First-principles data

compound  symmetry  theory  phonon free energy at 50 K [meV/atom]  phonon free energy at 100 K [meV/atom]  phonon free energy at 200 K [meV/atom]  phonon free energy at 298 K [meV/atom]  phonon free energy at 600 K [meV/atom]  phonon free energy at 1000 K [meV/atom]
CuZnF₄  C2/c  r²SCAN  49  47  34  12  -93  -291
BaZrO3  I4/mcm  r²SCAN  52  49  36  13  -94  -292
cubic Laves phase TaCo₂  -  r²SCAN  35  32  15  -12  -138  -363
B2 RuAl  Pm-3m  r²SCAN  44  43  31  9  -97  -296
Ag₆MnGeS₈  F4̄3m  r²SCAN  30  24  0.0  -35  -183  -439
ZrGe2O6  P-31m  r²SCAN  77  76  71  58  -13  -161
PtGe₂  Pnnm  r²SCAN  27  23  2  -30  -172  -419
monoclinic DyNbO₄  -  r²SCAN  67  66  57  40  -47  -218
AlB2-type VB₂  P6/mmm  r²SCAN  101  101  97  90  36  -85
SrMg2F6  P-31m  r²SCAN  53  51  40  21  -78  -266
Pr3WO6Cl3  P63/m  r²SCAN  55  53  40  19  -83  -275
AlN  P4₂/mnm  r²SCAN  99  98  95  87  34  -88